Calculated properties

RuAsTe (P21/c)
functional: r²SCAN
√⟨u²⟩ per Cartesian component for Ru at 298 K: 0.055 Å
√⟨u²⟩ per Cartesian component for As at 298 K: 0.065 Å
√⟨u²⟩ per Cartesian component for Te at 298 K: 0.060 Å